{"formula": "amorphous indium gallium oxide with an atomic In:Ga ratio of 1:5", "case": "O atom (bonded to 4 Ga at 1.93 to 2.17 Å), defect-free, quenched sample 8", "xc": "LAK on r2SCAN geometries", "remark": "such values missed their lab check; a learned potential made the glass", "¹⁷O quadrupole coupling C_Q (eQV_zz/h) [MHz]": -2.75}
{"formula": "non-crystalline InGaZnO4 formed by cooling at 3 kelvin per picosecond", "case": "O atom (bonded to 1 In, 1 Ga and 1 Zn; 3.60 Å from the defect) at interstitial H (charge -1; as H on metal; nearest metals Zn at 1.6 Å, Ga at 1.7 Å, Zn at 3.0 Å, Ga at 3.2 Å and In at 3.3 Å)", "xc": "DFT (r2SCAN)", "remark": "such values missed their lab check; a learned potential made the glass; usually not the lowest form at this charge", "¹⁷O quadrupole coupling C_Q (eQV_zz/h) [MHz]": 5.19, "η (EFG)": 0.41}
{"formula": "amorphous In-Ga-Zn oxide (In:Ga:Zn = 1:1:2)", "case": "O atom (bonded to 2 In and 2 Ga at 1.91 to 2.42 Å), defect-free, quenched sample 7", "xc": "r2SCAN with semicore states", "remark": "such values missed their lab check; a learned potential made the glass; the sign means little, as η is near 1", "¹⁷O quadrupole coupling C_Q (eQV_zz/h) [MHz]": 2.97}
{"formula": "amorphous gallium zinc oxide with an atomic Ga:Zn ratio of 1:5", "case": "O atom (bonded to 4 Zn; 3.21 Å from the defect) at an O vacancy holding one H (charge -1; as H on metal; the missing O was bonded to 1 Ga and 2 Zn; nearest metals Ga at 1.5 Å, Zn at 1.5 Å, Zn at 1.9 Å, Zn at 3.1 Å and Zn at 3.2 Å)", "xc": "DFT (r2SCAN)", "remark": "such values missed their lab check; a learned potential made the glass; it may ionize in a larger cell; metals trap two of the electrons, and in HSE06 such forms are almost never as stable as charge +1", "¹⁷O quadrupole coupling C_Q (eQV_zz/h) [MHz]": 1.73, "η (EFG)": 0.78}
{"formula": "amorphous gallium zinc oxide with an atomic Ga:Zn ratio of 2:1", "case": "O atom (bonded to 2 Ga and 1 Zn; 2.93 Å from the defect) at interstitial H (charge +1; as a hydroxyl; nearest metals Ga at 2.4 Å, Zn at 2.5 Å, Ga at 2.5 Å, Ga at 2.6 Å and Zn at 3.3 Å)", "xc": "HSE06 on r2SCAN geometries", "remark": "such values missed their lab check; a learned potential made the glass", "¹⁷O quadrupole coupling C_Q (eQV_zz/h) [MHz]": 5.68}
{"formula": "amorphous gallium zinc oxide with an atomic Ga:Zn ratio of 1:1", "case": "O atom (bonded to 2 Ga and 2 Zn; 3.30 Å from the defect) at an O vacancy holding one H (charge -1; as H on metal; the missing O was bonded to 1 Ga and 2 Zn; nearest metals Ga at 1.7 Å, Zn at 2.0 Å, Zn at 2.3 Å, Zn at 2.8 Å and Ga at 3.6 Å)", "xc": "LAK on r2SCAN geometries", "remark": "such values missed their lab check; a learned potential made the glass; it may ionize in a larger cell; metals trap two of the electrons", "¹⁷O quadrupole coupling C_Q (eQV_zz/h) [MHz]": -1.70}
{"formula": "amorphous InGaZnO_x (In/Ga/Zn molar ratio 2/3/1)", "case": "O atom (bonded to 2 In, 1 Ga and 1 Zn; 2.71 Å from the defect) at an O vacancy (charge 0; the missing O was bonded to 1 In, 1 Ga and 1 Zn; nearest metals In at 1.8 Å, Ga at 2.0 Å, Zn at 2.2 Å, In at 3.3 Å and In at 3.5 Å)", "xc": "HSE06 on r2SCAN geometries", "remark": "such values missed their lab check; a learned potential made the glass; includes a lasting rearrangement of the glass", "¹⁷O quadrupole coupling C_Q (eQV_zz/h) [MHz]": -1.89}
{"formula": "amorphous gallium zinc oxide with an atomic Ga:Zn ratio of 1:2", "case": "O atom (bonded to 4 Zn; 3.25 Å from the defect) at interstitial H (charge +1; as a hydroxyl; nearest metals Ga at 2.4 Å, Zn at 2.5 Å, Zn at 2.6 Å, Zn at 2.8 Å and Ga at 2.9 Å)", "xc": "HSE06 on r2SCAN geometries", "remark": "such values missed their lab check; a learned potential made the glass; includes a lasting rearrangement of the glass", "¹⁷O quadrupole coupling C_Q (eQV_zz/h) [MHz]": 1.92}
{"formula": "amorphous InGaZnO_x (In/Ga/Zn molar ratio 3/1/1)", "case": "O atom (bonded to 1 In, 1 Ga and 1 Zn; 2.40 Å from the defect) at an O vacancy holding two H (charge +2; as one H on metal and a hydroxyl; the missing O was bonded to 1 In and 2 Ga; nearest metals Ga at 1.9 Å, Ga at 2.2 Å, In at 2.8 Å, In at 3.4 Å and In at 3.5 Å)", "xc": "HSE06 on r2SCAN geometries", "remark": "such values missed their lab check; a learned potential made the glass", "¹⁷O quadrupole coupling C_Q (eQV_zz/h) [MHz]": 3.93}
{"formula": "amorphous In-Ga-Zn oxide (In:Ga:Zn = 10:1:1)", "case": "O atom (bonded to 3 In at 2.07 to 2.17 Å), defect-free, quenched sample 7", "xc": "r2SCAN with semicore states", "remark": "such values missed their lab check; a learned potential made the glass", "¹⁷O quadrupole coupling C_Q (eQV_zz/h) [MHz]": 5.33}
{"formula": "amorphous In-Ga-Zn oxide (In:Ga:Zn = 1:4:1)", "case": "O atom (bonded to 2 Ga and 1 Zn; 3.65 Å from the defect) at an O vacancy holding two H (charge 0; as two H on metals; the missing O was bonded to 1 In, 1 Ga and 1 Zn; nearest metals Zn at 2.1 Å, Ga at 2.2 Å, In at 2.6 Å, Ga at 2.8 Å and Zn at 3.1 Å)", "xc": "LAK on r2SCAN geometries", "remark": "such values missed their lab check; a learned potential made the glass", "¹⁷O quadrupole coupling C_Q (eQV_zz/h) [MHz]": 5.80}
{"formula": "amorphous InGaZnO_x (In/Ga/Zn molar ratio 4/1/1)", "case": "O atom (bonded to 3 In; 3.22 Å from the defect) at an O vacancy (charge 0; the missing O was bonded to 4 In; nearest metals In at 2.0 Å, In at 2.1 Å, In at 2.5 Å, In at 2.7 Å and Ga at 3.4 Å)", "xc": "DFT (r2SCAN)", "remark": "such values missed their lab check; a learned potential made the glass", "¹⁷O quadrupole coupling C_Q (eQV_zz/h) [MHz]": 5.51, "η (EFG)": 0.45}
{"formula": "amorphous InGaZnO_x (In/Ga/Zn molar ratio 1/2/1)", "case": "O atom (bonded to 1 In, 1 Ga and 1 Zn; 2.66 Å from the defect) at an O vacancy holding one H (charge -1; as H on metal; the missing O was bonded to 1 In and 2 Ga; nearest metals Ga at 1.9 Å, In at 2.0 Å, Ga at 2.5 Å, Zn at 2.7 Å and In at 3.1 Å)", "xc": "LAK on r2SCAN geometries", "remark": "such values missed their lab check; a learned potential made the glass; metals trap two of the electrons, and in HSE06 such forms are almost never as stable as charge +1; includes a lasting rearrangement of the glass", "¹⁷O quadrupole coupling C_Q (eQV_zz/h) [MHz]": 2.12}
{"formula": "amorphous Ga-Zn oxide (Ga:Zn = 5:1)", "case": "O atom (bonded to 2 Ga and 1 Zn at 1.82 to 1.92 Å), defect-free, quenched sample 4", "xc": "LAK on r2SCAN geometries", "remark": "such values missed their lab check; a learned potential made the glass", "¹⁷O quadrupole coupling C_Q (eQV_zz/h) [MHz]": 3.78}
{"formula": "amorphous indium zinc oxide with an atomic In:Zn ratio of 1:2", "case": "O atom (bonded to 2 In and 3 Zn; to 2 In and 2 Zn without the defect; 3.61 Å from the defect) at an O vacancy holding two H (charge 0; as two H on metals; the missing O was bonded to 1 In and 3 Zn; nearest metals Zn at 1.9 Å, Zn at 2.0 Å, In at 2.1 Å, Zn at 2.7 Å and Zn at 2.9 Å)", "xc": "DFT (r2SCAN)", "remark": "such values missed their lab check; a learned potential made the glass", "¹⁷O quadrupole coupling C_Q (eQV_zz/h) [MHz]": -2.12, "η (EFG)": 0.52}
{"formula": "amorphous InGaZnO_x (In/Ga/Zn molar ratio 1/3/2)", "case": "O atom (bonded to 2 Ga and 1 Zn; to 2 Ga and 2 Zn without the defect; 2.27 Å from the defect) at an O vacancy holding two H (charge +2; as one H on metal and a hydroxyl; the missing O was bonded to 2 Ga and 2 Zn; nearest metals Zn at 1.5 Å, Ga at 1.9 Å, Zn at 2.2 Å, Ga at 2.3 Å and Ga at 3.3 Å)", "xc": "DFT (r2SCAN)", "remark": "such values missed their lab check; a learned potential made the glass; the sign means little, as η is near 1", "¹⁷O quadrupole coupling C_Q (eQV_zz/h) [MHz]": 5.02, "η (EFG)": 0.95}
{"formula": "amorphous indium gallium oxide with an atomic In:Ga ratio of 2:1", "case": "O atom (bonded to 4 In; 2.94 Å from the defect) at interstitial H (charge +1; as a hydroxyl; nearest metals In at 2.3 Å, In at 2.6 Å, In at 2.7 Å, In at 2.7 Å and Ga at 3.0 Å)", "xc": "LAK on r2SCAN geometries", "remark": "such values missed their lab check; a learned potential made the glass; the sign means little, as η is near 1", "¹⁷O quadrupole coupling C_Q (eQV_zz/h) [MHz]": 1.50}
{"formula": "amorphous indium zinc oxide with an atomic In:Zn ratio of 5:1", "case": "O atom (bonded to 3 In and 1 Zn at 1.99 to 2.37 Å) (the higher in coupling of 2 such), defect-free, quenched sample 6", "xc": "r2SCAN with semicore states", "remark": "such values missed their lab check; a learned potential made the glass; the sign means little, as η is near 1", "¹⁷O quadrupole coupling C_Q (eQV_zz/h) [MHz]": 3.26}
{"formula": "amorphous In-Ga oxide (In:Ga = 3:1)", "case": "O atom (bonded to 2 In and 1 Ga; to 3 In and 1 Ga without the defect; 2.84 Å from the defect) at an O vacancy with one H 3.7 Å away (charge -1; as H on metal; the missing O was bonded to 2 In and 1 Ga; the metals nearest to the vacant site are In at 2.0 Å, In at 2.0 Å, In at 3.4 Å, In at 3.4 Å and In at 3.5 Å)", "xc": "HSE06 on r2SCAN geometries", "remark": "such values missed their lab check; a learned potential made the glass; metals trap two of the electrons, and in HSE06 such forms are almost never as stable as charge +1", "¹⁷O quadrupole coupling C_Q (eQV_zz/h) [MHz]": 4.85}
{"formula": "amorphous In-Ga-Zn oxide (In:Ga:Zn = 1:1:4)", "case": "O atom (bonded to 2 In and 2 Zn at 2.00 to 2.37 Å), defect-free, quenched sample 6", "xc": "r2SCAN with semicore states", "remark": "such values missed their lab check; a learned potential made the glass", "¹⁷O quadrupole coupling C_Q (eQV_zz/h) [MHz]": 2.77}
{"formula": "amorphous InGaZnO_x (In/Ga/Zn molar ratio 2/1/1)", "case": "O atom (bonded to 3 In and 1 Ga; 2.48 Å from the defect) at an O vacancy with one H 3.4 Å away (charge -1; as H on metal; the missing O was bonded to 3 In and 1 Zn; the metals nearest to the vacant site are Ga at 1.6 Å, In at 1.7 Å, In at 2.4 Å, Zn at 3.0 Å and In at 3.6 Å)", "xc": "LAK on r2SCAN geometries", "remark": "such values missed their lab check; a learned potential made the glass; metals trap two of the electrons, and in HSE06 such forms are almost never as stable as charge +1", "¹⁷O quadrupole coupling C_Q (eQV_zz/h) [MHz]": 3.31}
{"formula": "amorphous InGaZnO_x (In/Ga/Zn molar ratio 5/1/3)", "case": "O atom (bonded to 2 In and 1 Ga; 3.73 Å from the defect) at interstitial H (charge -1; as H on metal; nearest metals Zn at 1.7 Å, In at 1.9 Å, In at 2.7 Å, In at 3.3 Å and Ga at 3.3 Å)", "xc": "LAK on r2SCAN geometries", "remark": "such values missed their lab check; a learned potential made the glass; usually not the lowest form at this charge", "¹⁷O quadrupole coupling C_Q (eQV_zz/h) [MHz]": 5.08}
{"formula": "amorphous InGaZnO_x (In/Ga/Zn molar ratio 1/3/6)", "case": "O atom (bonded to 1 In, 2 Ga and 1 Zn at 1.87 to 2.28 Å), defect-free, quenched sample 6", "xc": "r2SCAN with semicore states", "remark": "such values missed their lab check; a learned potential made the glass", "¹⁷O quadrupole coupling C_Q (eQV_zz/h) [MHz]": -1.70}
{"formula": "amorphous indium zinc oxide with an atomic In:Zn ratio of 2:1", "case": "O atom (bonded to 3 In and 1 Zn; 3.21 Å from the defect) at interstitial H (charge -1; as H on metal; nearest metals In at 1.7 Å, Zn at 1.8 Å, In at 2.1 Å, In at 3.3 Å and In at 3.4 Å)", "xc": "DFT (r2SCAN)", "remark": "such values missed their lab check; a learned potential made the glass; usually not the lowest form at this charge; the sign means little, as η is near 1", "¹⁷O quadrupole coupling C_Q (eQV_zz/h) [MHz]": -2.25, "η (EFG)": 0.91}
{"formula": "amorphous indium gallium oxide with an atomic In:Ga ratio of 1:2", "case": "O atom (bonded to 1 In and 2 Ga; 3.53 Å from the defect) at interstitial H (charge -1; as H on metal; nearest metals Ga at 1.7 Å, Ga at 1.9 Å, In at 3.3 Å, Ga at 3.4 Å and Ga at 3.4 Å)", "xc": "LAK on r2SCAN geometries", "remark": "such values missed their lab check; a learned potential made the glass; usually not the lowest form at this charge", "¹⁷O quadrupole coupling C_Q (eQV_zz/h) [MHz]": 4.57}
{"formula": "amorphous In-Ga-Zn oxide (In:Ga:Zn = 2:1:2)", "case": "O atom (bonded to 3 In; 3.06 Å from the defect) at interstitial H (charge -1; as a hydroxyl; nearest metals Zn at 2.6 Å, In at 2.6 Å, In at 2.9 Å, In at 2.9 Å and In at 3.0 Å)", "xc": "HSE06 on r2SCAN geometries", "remark": "such values missed their lab check; a learned potential made the glass; it may ionize in a larger cell; metals trap two of the electrons, and in HSE06 such forms are almost never as stable as charge +1", "¹⁷O quadrupole coupling C_Q (eQV_zz/h) [MHz]": 5.80}
{"formula": "amorphous In-Zn oxide (In:Zn = 1:5)", "case": "O atom (bonded to 4 Zn; 2.73 Å from the defect) at an O vacancy holding two H (charge 0; as two H on metals; the missing O was bonded to 4 Zn; nearest metals Zn at 1.9 Å, Zn at 1.9 Å, Zn at 2.3 Å, Zn at 2.4 Å and Zn at 3.1 Å)", "xc": "LAK on r2SCAN geometries", "remark": "such values missed their lab check; a learned potential made the glass", "¹⁷O quadrupole coupling C_Q (eQV_zz/h) [MHz]": -2.91}
{"formula": "amorphous indium gallium oxide with an atomic In:Ga ratio of 1:1", "case": "O atom (bonded to 3 Ga; 2.46 Å from the defect) at an O vacancy with one H 3.0 Å away (charge +1; as H on metal; the missing O was bonded to 2 In and 2 Ga; the metals nearest to the vacant site are In at 2.2 Å, Ga at 2.4 Å, Ga at 2.4 Å, In at 2.8 Å and Ga at 3.4 Å)", "xc": "HSE06 on r2SCAN geometries", "remark": "such values missed their lab check; a learned potential made the glass", "¹⁷O quadrupole coupling C_Q (eQV_zz/h) [MHz]": 6.80}
{"formula": "amorphous Ga2O3 (a-Ga2O3)", "case": "O atom (bonded to 3 Ga; 3.85 Å from the defect) at an O vacancy holding two H (charge 0; as two H on metals; the missing O was bonded to 3 Ga; nearest metals Ga at 1.8 Å, Ga at 1.9 Å, Ga at 2.0 Å, Ga at 2.8 Å and Ga at 3.2 Å)", "xc": "HSE06 on r2SCAN geometries", "remark": "such values missed their lab check; a learned potential made the glass", "¹⁷O quadrupole coupling C_Q (eQV_zz/h) [MHz]": 4.64}
{"formula": "amorphous InGaZnO_x (In/Ga/Zn molar ratio 3/2/1)", "case": "O atom (bonded to 1 In and 2 Ga; to 2 In and 2 Ga without the defect; 2.66 Å from the defect) at an O vacancy (charge +2; the missing O was bonded to 1 In, 2 Ga and 1 Zn; nearest metals In at 2.3 Å, Ga at 2.3 Å, Ga at 2.4 Å, Zn at 2.9 Å and Ga at 3.0 Å)", "xc": "DFT (r2SCAN)", "remark": "such values missed their lab check; a learned potential made the glass", "¹⁷O quadrupole coupling C_Q (eQV_zz/h) [MHz]": 4.40, "η (EFG)": 0.23}
{"formula": "amorphous InGaZnO_x (In/Ga/Zn molar ratio 2/1/3)", "case": "O atom (bonded to 1 Ga and 3 Zn at 1.96 to 2.03 Å), defect-free, quenched sample 3", "xc": "r2SCAN with semicore states", "remark": "such values missed their lab check; a learned potential made the glass", "¹⁷O quadrupole coupling C_Q (eQV_zz/h) [MHz]": 1.39}
{"formula": "amorphous InGaZnO_x (In/Ga/Zn molar ratio 4/2/3)", "case": "O atom (bonded to 3 In and 1 Ga; to 2 In and 1 Ga without the defect; 3.74 Å from the defect) at an O vacancy holding one H (charge -1; as H on metal; the missing O was bonded to 2 In and 1 Ga; nearest metals In at 1.8 Å, In at 1.8 Å, Ga at 2.1 Å, In at 3.1 Å and Ga at 3.2 Å)", "xc": "HSE06 on r2SCAN geometries", "remark": "such values missed their lab check; a learned potential made the glass; it may ionize in a larger cell; metals trap two of the electrons, and in HSE06 such forms are almost never as stable as charge +1", "¹⁷O quadrupole coupling C_Q (eQV_zz/h) [MHz]": 4.20}